First-principles data

VPd2 intermetallic in Cmcm / DFT-HSE06 / magnetic moment: 0.79 μB/atom
barium silver copper arsenide Ba2AgCuAs2 in P-6m2 / DFT-HSE06 / lowest q = 0 optical phonon frequency ν_opt (minus sign if imaginary): 67.92 cm⁻¹